Calculated properties

DFT (PBEsol) predicts that Ge$_2$N$_2$O in Cmc2$_1$ (+1.6% biaxial strain in the (001) plane, other dimensions held) has a total energy per atom referenced to zero strain of 4.564 meV per atom and an average in-plane stress (σ$_{xx}$ + σ$_{yy}$)/2 (tensile > 0) of 3.297 GPa. Experiment gives unstrained SrTiO3 (cubic, Pm-3m) a static permittivity of 310. DFT (r2SCAN) gives strontium titanate in Pnma (on the lattice of CaTiO3) (remark: doubtful: two programs disagree under PBEsol) a static relative permittivity of 106.2. SCAN0 predicts that Mg3ZnO4 in Cmmm (+3.6% biaxial strain in the (001) plane, other dimensions held) has a calculated electronic band gap of 5.79 eV. hybrid DFT (HSE06) gives AlCo$_2$Ge in P4/mmm (on the lattice of Co2AlSi) a net spin moment of 0.37 μB per atom.